Calculated properties

PBEsol+DMFT run on Ni₃CuInBi intermetallic (P3m1) finished: largest persistent d-electron local moment in the paramagnet = 0.074 μ_B, maximum instantaneous local moment of a d shell = 0.949 μ_B, quasiparticle mass enhancement factor m*/mb = 1.290
r2SCAN run on silver oxide (Ag₂O) (R3̄m), +2.4% (0001) biaxial strain finished: lattice parameter a = 3.222 angstrom, c-axis lattice parameter = 29.14 angstrom, calculated density = 8.815 g/cc, mean nearest-neighbour distance = 2.314 angstrom, minimum distance from O to its nearest neighbors = 2.293 angstrom, first-shell O bond distance (max.) = 2.355 angstrom [experiment: unstrained Ag2O (Pn-3m): density = 7200 kg/m³]
r2SCAN+D3(BJ) run on CH₄ (I4̄3m), under an applied pressure of 1 GPa (remark: doubtful: two programs disagree under rVV10) finished: cell volume per atom = 7.9 Å³/atom
HSE06 run on zinc phosphide (ZnP₂) (R3m) finished: electronic density of states near the Fermi level (within about 0.2 eV) = 0.267 states/eV per atom, average vF = 11.02 10⁵ m/s
PBEsol run on CaYPt2Ga (Imm2) finished: ΘD (elastic) = 247.1 K
HSE06 run on Cd₃S₂Te (P6₃mc) finished: calculated Eg^dir = 0.840 eV
MS-B86bl run on OsBaSbO₆ (P312) (remark: doubtful: it includes the strain energy of another functional's geometry) finished: formation energy from the elements = -1.52 eV atom⁻¹
vdW-DF2 run on hafnium rhodium boride (HfRh₃B) (Pm3̄m) finished: cell volume per atom = 15.0 Å³/atom
r2SCAN run on yttrium scandium oxide (Y₃ScO₆) (R3) finished: cell volume per atom = 13.7 Å³/atom
r2SCAN run on ScRuC2 (P4/nmm), on the lattice of ScFeC2 finished: c33 = 553.6 GPa, c44 = 77.67 GPa, Hill-averaged Poisson ratio = 0.352, polycrystalline longitudinal elastic wave velocity vl = 8.425 km/s, S-wave velocity of the polycrystalline material = 4.025 km/s, ΘD (elastic) = 618.8 K
r2SCAN+D3(BJ) run on C2H6Br5SeTa (Cmc21) (remark: without LO-TO splitting) finished: highest-frequency Γ mode without LO–TO splitting = 3183 cm⁻¹
r2SCAN run on In₅MnPt₆ intermetallic (Immm) finished: electronic density of states near the Fermi level (within about 0.4 eV) = 0.361 states/eV per atom, spin polarisation of the electronic states near the Fermi level = -3.43 %, largest single-site spin moment (m_max) = 4.275 μ_B
r2SCAN run on Sr2IrPtSi2 (P-4m2) finished: cell volume per atom = 24.6 Å³/atom
PBEsol+DMFT run on Ni7Mg (Fm-3m), +0.5% biaxial strain in the (001) plane finished: largest persistent d-electron local moment in the paramagnet = 0.266 μ_B, maximum instantaneous local moment of a d shell = 1.029 μ_B, quasiparticle mass enhancement factor m*/mb = 2.150
LDA run on scandium platinum selenide (Sc₆PtSe₂) (P6̄2m), cell parameters taken from Sc₆PtTe₂ finished: electronic density of states near the Fermi level (within about 0.2 eV) = 1.354 states/eV per atom
PBEsol run on manganese tin germanide (Mn₃SnGe₂) (P6/mmm) finished: electronic density of states near the Fermi level (within about 0.2 eV) = 0.493 states/eV per atom, spin polarisation of the electronic states near the Fermi level = -15.35 %, largest single-site spin moment (m_max) = 1.990 μ_B, MCA energy (positive for easy-axis anisotropy) = 0.071 meV/atom, magnetocrystalline anisotropy constant K (K > 0 for an easy axis) = 0.734 MJ/m³, M_orb for the most magnetic atomic species = 0.027 μ_B